First-principles data

According to transition-state theory on rev-vdW-DF2//r2SCAN+rVV10, the reaction O-H* + VOCl3 → O-VCl3(OH)* (addition across a double bond) on hydroxylated α-cristobalite SiO₂(101) with 4.9 single silanols per nm² (in-plane supercell area 1.63 nm²) (remark: not checked against measurements; a lower path may exist) has a log10 of the rate constant in s⁻¹ from the adsorbed state at 300 °C of 4.3 and a log10 of the rate constant in s⁻¹ from the adsorbed state at 400 °C of 5.4.